Within r2SCAN, Ag<sub>2</sub>F<sub>6</sub>MnNa (#14) is found to have a maximum site-projected spin moment of 3.760 μB. double perovskite CrFeLa<sub>2</sub>O<sub>6</sub> (#148) (+3% strain applied along the [1-100] axis) was studied in PBEsol, where its maximum site-projected spin moment equals 3.762 μB, its ΔE vs. the undeformed cell equals 5.594 meV per atom and its tension-positive uniaxial stress equals 5.927 GPa. Ag<sub>2</sub>Li<sub>4</sub>Mn<sub>2</sub>O<sub>7</sub> (#5) was studied in r2SCAN, where its maximum site-projected spin moment equals 3.800 μB. Within r2SCAN, MnO<sub>4</sub>PTl (#14) is found to have a maximum site-projected spin moment of 4.540 μB. ordered Zn<sub>0.5</sub>Cd<sub>0.5</sub>CuF<sub>4</sub> (#67) was studied in PBE, where its maximum site-projected spin moment equals 0.708 μB and its ΔE relative to the I422 configuration equals -2.341 meV per atom. Within WC, cubic LaCoO3 (Pm-3m) (at 7.5 GPa) (remark: doubtful) is found to have a maximum site-projected spin moment of 1.320 μB. B<sub>2</sub>CoMn<sub>2</sub>O<sub>6</sub> (#58) was studied in r2SCAN, where its maximum site-projected spin moment equals 4.570 μB. CoF<sub>7</sub>Li<sub>4</sub> (#216) was studied in r2SCAN, where its maximum site-projected spin moment equals 3.231 μB. ordered Ba<sub>0.5</sub>Sr<sub>0.5</sub>MnO<sub>3</sub> (#225) was studied in optB86b-vdW (remark: not the ground state), where its maximum site-projected spin moment equals 2.679 μB. Fe<sub>4</sub>Li<sub>3</sub>NiO<sub>8</sub> (#12) was studied in r2SCAN, where its maximum site-projected spin moment equals 4.040 μB. Co<sub>4</sub>O<sub>7</sub>Zn (#15) was studied in PBE+U, where its maximum site-projected spin moment equals 2.930 μB. Experiment gives CrN (orthorhombic, Pnma) an ordered moment of 2.4 μB (for Cr). CrN (I4/mmm) was studied in LDA, where its maximum site-projected spin moment equals 1.920 μB. Within HSE06, FeSi (Fm-3m) (remark: not the ground state) is found to have a maximum site-projected spin moment of 2.961 μB. Nb<sub>3</sub>Se<sub>4</sub>Te<sub>4</sub>V (#156) (ε<sub>biax</sub> = +3% in the (10-10) plane) was studied in PBEsol, where its maximum site-projected spin moment equals 0.825 μB. KCrSe2 (R3m) was studied in PBE, where its maximum site-projected spin moment equals 3.302 μB. barium ruthenate (BaRuO<sub>3</sub>) (#74) (constrained to the SrRuO<sub>3</sub> lattice) was studied in HSEsol, where its maximum site-projected spin moment equals 1.221 μB.